Simulation summary

Calculations on AuGaSe₂ (space group No. 12) (at the lattice parameters of AuAlSe₂) with PBEsol yield a computed band gap E_g of 0.00 eV.
Calculations on PuO (space group No. 166) (+0.8% axial strain in the [11̄00] direction) with HSE06 (remark: doubtful: the cells may be in different spin or electronic states, so their differences needn't come from the stated change) yield a computed band gap E_g of 0.00 eV.
With AM05, we obtain for Pb3HgSe2Te2 (space group Amm2) a computed band gap E_g of 0.36 eV.
Calculations on Bi₃O (space group No. 193) with TM yield a computed band gap E_g of 0.00 eV.
With PBEsol, we obtain for FePt₅ (space group No. 123) (magnetic configuration: parallel) a computed band gap E_g of 0.00 eV.
Calculations on AuVF₆ (space group No. 148) (at the lattice parameters of AgVF₆) with HSE06 yield a computed band gap E_g of 1.40 eV.
Calculations on BaCaGeS₄ (space group No. 11) (-2% axial strain in the [100] direction) with GW (G0W0@r2SCAN) yield a computed band gap E_g of 4.28 eV.
Calculations on KMnCl3 (space group Pm-3m) (-1% biaxial strain in the (111) plane) with r2SCAN+rVV10 yield a computed band gap E_g of 3.71 eV.
With HSE06+D3, we obtain for LaFCl₂ (space group No. 160) (at 4 GPa) (remark: doubtful: two programs disagree under rev-vdW-DF2) a computed band gap E_g of 5.51 eV.
Measurements on unstrained Ba2OTe (P4/nmm) find an optical gap of 3.0 eV (approximate value). Calculations on Ba₂OTe (space group No. 129) (-3% biaxial (001) strain at constant perpendicular cell length) with SCAN0 yield a computed band gap E_g of 3.44 eV.
With r2SCAN, we obtain for PbBi₂ZrO₆ (space group No. 146) (at the lattice parameters of CaBi₂ZrO₆) a computed band gap E_g of 2.52 eV.
Calculations on SnCd3SeTe3 (space group Amm2) with HSE06 yield a computed band gap E_g of 0.55 eV.
With HSE06, we obtain for HgZn₄S₂Te₃ (space group No. 8) (-0.75% (001) biaxial strain) a computed band gap E_g of 1.48 eV.
With optPBE-vdW, we obtain for SrAg2SnS3Se (space group P1) (+0.75% uniaxial strain along [010]) (remark: doubtful: the gap is so narrow that the bands may be crossed or inverted) a computed band gap E_g of 0.13 eV.
Experiment gives unstrained BeTe (F-43m) a band gap of 2.8 eV. With M08-SO, we obtain for BeTe (space group F-43m) (-2.4% uniaxial strain along [110]) a computed band gap E_g of 4.06 eV.
With HSE06, we obtain for BaTiS₄ (space group No. 15) (-1% (100) biaxial strain) a computed band gap E_g of 2.29 eV.
Calculations on ZrPt₅Ag₂ (space group No. 139) with HSE06 yield a computed band gap E_g of 0.00 eV.
Calculations on C₈H₈I₄ (space group No. 14) with DSH yield a computed band gap E_g of 4.50 eV.
Experiment gives Ti2AlC (P63/mmc) a band gap of 0 eV (MAX phase, a metal, no gap). Calculations on 211 MAX phase Ti₂AlC with optB88-vdW yield a computed band gap E_g of 0.00 eV.
With LMBJ, we obtain for CSe₂ (space group No. 64) (at 4 GPa) a computed band gap E_g of 1.40 eV.
With LDA, we obtain for UPdSb2 (space group P4/nmm) (remark: not the ground state) a computed band gap E_g of 0.00 eV.
Calculations on AlInSi₂S₆ (space group No. 149) with PBEsol+D3 yield a computed band gap E_g of 1.44 eV.
With PBEsol+DMFT, we obtain for Co2AuSn (space group P4/mmm) (+2% biaxial strain in the (100) plane) a computed band gap E_g of 0.00 eV.
With vdW-DF-cx, we obtain for C₄HN₅ (space group No. 14) (+1.5% axial strain in the [100] direction) a computed band gap E_g of 4.04 eV.